Calculated properties

PBEsol gives As4Hg3Na4Zn (I-42m, no. 121) (remark: doubtful) a density of states within about 0.4 eV of the Fermi level of 0.137 states/eV per atom.
PBEsol predicts that Ag3H4LiPd2 (Amm2, no. 38) has a density of states within about 0.4 eV of the Fermi level of 0.152 states/eV per atom.